Crystal, Space group, Case, Theory, Result
Mo2Pd3, -, "(001) surface slab, ~10 Å thick ({100} of the parent cubic lattice), outermost Pd replaced by Pt", DFT (LDA), work function φ 5.04 eV
rhombohedral CaLa3Pt8, #160, -, rev-vdW-DF2, density of electronic states g(E) within roughly 0.4 eV on either side of the Fermi level 0.541 states/eV per atom
RbLuO2, P63/mmc, "(11-20) surface, 8.5 Å film", DFT (r2SCAN), specific surface energy 1.05 J m⁻²
Ga4Se3S, P-6m2, -, PET-OMat-S+D3(BJ) (machine-learned potential), ΔH_f -0.59 eV atom⁻¹